formula	case	functional	remark	net Bader charge of the carbon atom in the ground state [e]	Bader charge of C with the core hole (hole charge included) [e]	ΔN_Bader of the adsorbate (core-hole state minus ground state, overestimates charge transfer)	range of initial-state C 1s core-level shifts among like atoms (max − min) [eV]
hydroxylated w-ZnO(0001) with a bridging OH coverage of 5.6 nm⁻²	C atom (in C6H18N3Zr; bonded to 3 H and N; one of 6 alike) of the adsorbed product of the step O-H* + Zr(NMe2)4 → O-Zr(NMe2)3* + HNMe2, coverage 0.92 per nm²	r2SCAN on r2SCAN+rVV10 geometries	the slab has an unscreened polarization field; the product may have lower forms	0.29	-0.79	0.15	0.41